Si at the bcc Mo Σ5 (310)[001] symmetric tilt GB (solute replacing Mo at 2.1 Å from the GB plane, coverage of 1 atom per 0.78 nm²) was studied in r2SCAN (remark: this method missed its lab check), where its segregation energy ΔE_seg from a bulk Mo substitutional site (negative if bound) equals -0.14 eV.